Calculated properties

According to r2SCAN+rVV10, the reaction O-H* + AlMe3 → O-AlMe2* + CH4 (first ligand exchange) on hydroxylated cubic bixbyite Y₂O₃(111) with 3.1 bridging OH groups per nm² (A = 1.94 nm² per surface cell) has a length of the new Al-O bond in the product of 1.88 Å.
According to r2SCAN+rVV10, the reaction Ga-O-H* + AlMe3 → Ga-O-AlMe2* + CH4 (next cycle's ligand exchange; following O-H* + GaMe3 → O-GaMe2* + CH4 and then O-GaMe2* + H2O → O-GaMe(OH)* + CH4 and then O-GaMe(OH)* + H2O → O-Ga(OH)2* + CH4; the grafted Ga is bonded to one O and one OH of the surface) on (101) face of α-cristobalite (SiO₂) bearing 4.9 single silanols (≡Si–OH) per square nanometre (in-plane supercell area of 1.63 nm²) (remark: the starting surface has a lower form) has a length of the new Al-O bond in the product of 1.71 Å.